First-principles data

Formula; Space group; System; Functional; Remark; Result
bare Ru(0001); -; "HfCl4 adsorbed on a full inhibitor layer of butanoic acid (bound by nPrCOOH → C4H7O2* + ½ H2; 6.3 per nm²), 1.57 nm² cell"; optB88-vdW//r2SCAN+rVV10; not checked against measurements; energy change on adsorption of the intact molecule (negative if bound) -0.46 eV
4H-SiC; -; B–C complex (B_C–C_i), 4H polytype, charge -1, on the C site with 4 Si at 1.89 Å, atom: Si with 3 C at 1.86 to 1.89 Å and 1 B at 1.89 Å, 1.9 Å from the defect; DFT-r2SCAN; -; "ground-state q_Bader(Si) 2.61 e; Si Bader charge variation ΔQ with respect to the perfect lattice -0.12 e"
interstitial In inside the layer in free-standing monolayer InSe; -; -; dielectric-dependent range-separated hybrid r2SCAN; "the defect holds the carrier little better than the perfect sheet does; such values missed their lab check"; "(2+/+) double donor level above the valence band -0.15 eV; (2+/+) double donor level below the conduction band 3.33 eV; Fermi-level position of the +2/+1 charge-state transition, with the vacuum level as zero -7.09 eV"
OsSi2; C2/m; r2SCAN structure, axes b < c < a; PBEsol + Boltzmann transport with a constant mean free path; "the same calculation in r2SCAN missed its lab check; it has a gap, or nearly one, in some functional, so may be no metal; a component's sign depends on the scattering that is assumed; so anisotropic that a polycrystal's value can lie far from the mean"; orientationally averaged weak-field ordinary Hall coefficient at 295 K -3.90 ×10⁻¹⁰ m³/C
one Al atom on free-standing graphene with a six-atom hole (one ring) whose 6 rim atoms each carry one F; -; where it lands; r2SCAN+rVV10; -; "net Bader charge of Al 0.95 e; Hirshfeld spin moment of Al 0.09 μ_B; spin moment of the whole cell (N↑ − N↓) 1 μ_B; distance of closest approach between Al and C atoms 2.19 angstrom"
aqueous oxidation of the Si-Si bond of SiH2(OH)-Si(SiH3)(GeH3)2 (a cluster model of SiGe) by HO2⁻; -; 3 further explicit waters, etchant at 1 mol/L, multistep oxidation; PBE0-D3(BJ)/SMD//B3LYP-D4; this method missed its lab check; "Gibbs free energy of association of the separated reactants into the reactant complex at 25 °C -10.8 kJ mol⁻¹; Gibbs free energy change at 25 °C from the separated reactants to transition state 1 (Si-O bond-forming step) 25.4 kJ mol⁻¹; Gibbs energy of the addition intermediate at 25 °C measured from the isolated reactants 4.8 kJ mol⁻¹; Gibbs free energy change from the separate reactants to transition state 2 (Si–O bond formation, Si–Si and O–O bond rupture, H transfer) at 25 °C 17.6 kJ mol⁻¹; Gibbs free energy of the product complex relative to the separated reactants at 25 °C -490.6 kJ mol⁻¹"
formation of the FeH(CO)2⁺/H⁻ ion pair in electron collisions with free FeH2(CO)2 molecules; -; -; r2SCAN-D4//ωB97X-D3(BJ); "not checked against measurements; a ground state's spin is unsure; a structure keeps a stray imaginary mode"; thermochemical reaction threshold ΔE(0 K) 9.55 eV
single Ru-for-Co substitution 0.7 Å under the terminating Si plane of CoSi2(111); -; -; rev-vdW-DF2; -; "Δz of Ru from the topmost clean-surface atoms (positive outward) -0.48 angstrom; displacement Δr of Ru from its nominal lattice site 0.21 angstrom; closest ruthenium–silicon contact distance 2.39 angstrom; net Bader charge of Ru -1.25 e; maximum displacement of the host atoms 0.17 angstrom"
amorphous In-Ga-Zn-O (In:Ga:Zn = 10:1:1); -; O atom (bonded to 4 In at 2.14 to 2.23 Å), defect-free, quenched sample 4; LAK on r2SCAN geometries; "such values missed their lab check; a learned potential made the glass"; C_Q(¹⁷O) 1.21 MHz
low quartz (SiO2); -; As–S complex (As_Si–S_O), charge -1, atom: Si with 3 O at 1.61 to 1.63 Å and 1 S at 2.08 Å, 2.1 Å from the defect; DFT-r2SCAN; -; "ground-state q_Bader(Si) 3.10 e; Si Bader charge variation ΔQ with respect to the perfect lattice -0.13 e"
hydroxylated m-HfO2(-111) with 2.3 terminal and 2.3 bridging OH groups per nm²; -; "band of the skeletal bend at W bonded to five F and two O (mixed with the Hf-F stretch of F bonded to Hf and W; the highest in wavenumber of 3 such; one mode per cell) at the reacting site after the step O-H* + WF6 → O-WF5* + HF, 1.3 nm² cell"; r2SCAN+rVV10; the product may have lower forms; participation of the named motion in the band 48 %
amorphous Ga2O3 (a-Ga2O3); -; O atom (bonded to 3 Ga at 1.83 to 1.95 Å), defect-free, quenched sample 4; LAK on r2SCAN geometries; "such values missed their lab check; a learned potential made the glass"; C_Q(¹⁷O) 6.55 MHz
Si(100)-(2×1), with one Cl on each dimer atom; -; "etch step (*Si)2(*SiCl)SiCl + HCl(g) → (*Si)2SiCl2 + *SiHCl (HCl breaking the Si-Si dimer bond; biaxially strained by -2%), 1.14 nm² cell"; HSE06-D3(BJ)//r2SCAN+rVV10; not checked against measurements; "energy change on adsorption of the intact reactant (negative if bound) -0.17 eV; reaction energy from separated reactants to product 0.16 eV"
gas-phase dissociation CF3CF=CHF⁻ → CF3CFCH⁻ + F; -; parent molecule: (Z)-1,2,3,3,3-pentafluoropropene; ωB97M-V//ωB97X-D3(BJ); "not checked against measurements; the ion is twisted about the double bond; the ion is at best metastable"; fragmentation energy at 0 K 2.89 eV
alpha-SnO; P4/nmm; Be on Sn's site, in the growth that favours it most, with chemical potentials relative to the elements of -3.11 eV for Be and 0 eV for Sn; r2SCAN+rVV10 with HSE06 band edges; "an unsure finite-size correction; not checked against measurements"; "E_f(q = 0, E_F = E_VBM) 1.97 eV; defect formation energy with E_F halfway between the VBM and CBM 1.97 eV"
BN; F-43m; interstitial F, charge -1, no free-carrier scattering, 1e20 defects/cm³; r2SCAN + T-matrix and Boltzmann transport; "this method missed its lab check on dopants that give free carriers; the defect's scattering is probably a little low"; "mean phonon-defect scattering rate τ⁻¹ at a frequency of 3 THz 0.61 ns⁻¹; mean phonon-defect scattering rate τ⁻¹ at a frequency of 4 THz 2.0 ns⁻¹; mean phonon-defect scattering rate τ⁻¹ at a frequency of 6 THz 14 ns⁻¹; mean phonon-defect scattering rate τ⁻¹ at a frequency of 8 THz 370 ns⁻¹; mean phonon-defect scattering rate τ⁻¹ at a frequency of 12 THz 140 ns⁻¹; mean phonon-defect scattering rate τ⁻¹ at a frequency of 16 THz 180 ns⁻¹"
neutral Cr atom interacting with a neutral Pt atom in vacuum; -; lowest electronic state found, spin-unrestricted; scalar-relativistic MP2; unlike r2SCAN's; N_α − N_β at R = 1.5 Å 2
bare copper(111); -; "tetrakis(dimethylamido)hafnium adsorbed on a full inhibitor layer of diethyl sulfide (bound by Et2S → C4H9S* + ½ H2; 2.7 per nm²), less one molecule per cell,, 1.48 nm² cell"; optB88-vdW//r2SCAN+rVV10; not checked against measurements; energy change on adsorption of the intact molecule (negative if bound) -1.19 eV
cleavage of the LuF–O bond in gas-phase LuOF; -; -; ωB97M-V//ωB97X-D3(BJ); not checked against measurements; bond dissociation energy (BDE) at 0 K 4.95 eV
HfO2/SiO2/strained-Si0.75Ge0.25(001) stack (Si in-plane lattice parameter); -; model's 6 Si atoms bonded to two O and two Si in the Si0.75Ge0.25 in a stack; PBEsol on HSE06 geometries; "atoms' shifts narrowly missed their lab check; one small model of the interface; the alloy is an ordered stand-in; the frozen core made Si's shifts 12% too large in test molecules"; "mean initial-state Si 2p binding energy shift relative to the average in the Si0.75Ge0.25 interior 0.90 eV; initial-state Si 2p XPS shift (minimum, referenced to the average peak position inside the Si0.75Ge0.25) 0.66 eV; maximum initial-state Si 2p binding energy shift relative to the average line inside the Si0.75Ge0.25 1.18 eV"
amorphous In-Ga-Zn oxide (In:Ga:Zn = 4:2:3); -; "Zn atom (bonded to 3 O; to 4 O without the defect; 2.30 Å from the defect) at an O vacancy (charge 0; the missing O was bonded to 1 In, 1 Ga and 1 Zn; nearest metals Ga at 1.5 Å, In at 1.7 Å, Zn at 2.3 Å, In at 3.2 Å and Zn at 3.4 Å)"; DFT-r2SCAN; "not checked against measurements; a learned potential made the glass; with the core hole its sign may differ"; "initial-state Zn 1s core-level binding energy shift relative to the Zn average in the defect-free film 0.59 eV; initial-state Zn 1s core-level shift (CLS) from the same atom's binding energy in the pristine structure 0.98 eV"
amorphous InGaZnO4 (a-InGaZnO4); -; "Zn atom (bonded to 5 O; 2.72 Å from the defect) at interstitial H (charge +1; as a hydroxyl; nearest metals Ga at 2.4 Å, Ga at 2.5 Å, Zn at 2.7 Å, Ga at 3.0 Å and Ga at 3.1 Å)"; HSE06 on r2SCAN geometries; "such values missed their lab check; a learned potential made the glass"; ⁶⁷Zn C_Q 11.4 MHz
Zn_Al near the a-Al2O3/a-InGaZn4O7 interface; -; 2.1 Å into the amorphous Al2O3 from interface 1, at a site bonded to 4 O, Fermi level at the VBM of amorphous InGaZn4O7, against hcp Zn and fcc Al; DFT-HSE06; "one site in one model; a hybrid's energy for a metal is a doubtful reference; not checked against measurements"; formation energy for a defect charge of -1 6.26 eV
gas-phase reaction CH3C(CH2)NCH2 → CH3CCH2 + CH2N; -; -; a collision-limit estimate on ωB97M-V//PBE0-D3(BJ) with Lindemann falloff; not checked against measurements; decadic logarithm of the maximum rate coefficient in s⁻¹ at 300 °C in 100 Pa of N2 -13.0
bare cobalt(0001); -; "reaction [C4H9S]* + Ru(EtCp)2 → EtCp* + [C4H9S]Ru(EtCp) (Ru(EtCp)2 = bis(ethylcyclopentadienyl)ruthenium) at a full inhibitor layer of butanethiol (bound by BuSH → C4H9S* + ½ H2; 6.1 per nm²), less one molecule per cell,, 1.47 nm² cell, gas at 10 Pa"; transition-state theory on r2SCAN+rVV10; "not checked against measurements; a structure isn't fully relaxed; an inhibitor lifts off the surface, over an unknown barrier; from a constrained structure, not a true saddle; with estimated vibrations"; "base-10 logarithm of the Arrhenius A factor for reaction from the adsorbed precursor state in s⁻¹ at 250 °C 13.1; log10[k(250 °C)/s⁻¹] for the adsorbed precursor state reacting -22.3"
neutral Ti atom interacting with a neutral Ga atom in vacuum; -; lowest electronic state found, head-on collision, by centre-of-mass energy; scalar-relativistic LDA; not checked against measurements; "minimum internuclear distance at a collision energy of 1 eV 1.802 angstrom; minimum internuclear distance at a collision energy of 3 eV 1.687 angstrom; minimum internuclear distance at a collision energy of 10 eV 1.480 angstrom; minimum internuclear distance at a collision energy of 30 eV 1.247 angstrom; minimum internuclear distance at a collision energy of 100 eV 0.982 angstrom; minimum internuclear distance at a collision energy of 300 eV 0.740 angstrom"
rutile GeO2; P42/mnm; S on O's site, neutral, 1e20 defects/cm³, averaged over directions; HSE06 (partly with r2SCAN force constants) + T-matrix and Boltzmann transport; the same calculation in r2SCAN missed its lab check; "drop in κ_lat at T = 300 K 21 %; increase in thermal resistivity at 300 K 4.9 m K/kW"
gas-phase dissociative electron attachment e⁻ + Mo(NtBu)2H → Mo(NtBu)H⁻ + NtBu; -; -; B2GP-PLYP-D3(BJ)//ωB97X-D3(BJ); "not checked against measurements; a ground state's spin is unsure; spin-contaminated"; thermochemical reaction threshold ΔE(0 K) 4.58 eV
gas-phase dissociation TiEtCl⁺ → TiEt + Cl⁺; -; -; ωB97M-V//ωB97X-D3(BJ); not checked against measurements; fragmentation energy at 0 K 11.24 eV
OsCp2 adsorbed on hydroxylated α-Al2O3(0001), with 15.3 bridging OH per nm²; -; coverage 0.73 per nm², intact; r2SCAN+rVV10; -; "net Bader charge of the adsorbate 0.00 e; adsorption-induced vacuum level shift 0.04 eV"
GaP(110) (clean surface); -; "reaction SiH4(g) → SiH3* + H* (dissociative adsorption; SiH3 goes to the P atom and H to the Ga atom) at two bonded surface atoms (bare Ga and bare P), 1.25 nm² cell"; r2SCAN+rVV10; charges from the smooth valence density; total Bader charge of the atoms that came from the gas (with the products adsorbed) 0.23 e
the gas-phase dissociative electron attachment e⁻ + IrHCl2 → IrHCl⁻ + Cl; -; -; PBE0-D3(BJ)//ωB97X-D3(BJ); not checked against measurements; thermochemical reaction threshold ΔE(0 K) 1.26 eV